{"compound": "freestanding (210)-oriented antipolar Pbca HfO2 thin film with a thickness of 3 cation layers", "system": "indices based on a 10.0 × 5.2 × 5.0 Å unit cell, bare surfaces", "method": "r²SCAN+rVV10", "remark": "not checked against measurements", "E_rel of the parent crystal (reference: bulk monoclinic P21/c) [meV per cation]": 24.0}
{"compound": "t-ZrO2 (001) slab in vacuum (P42/nmc, 6 cation layers)", "system": "Miller indices referred to a 3.6 × 3.6 × 5.2 Å cell, 1 HCl adsorbed per 26 Å² surface cell on each side", "method": "HSE06 on r²SCAN+rVV10 geometries", "remark": "not checked against measurements", "E_rel of the parent crystal (reference: bulk monoclinic P21/c) [meV per cation]": 95.3}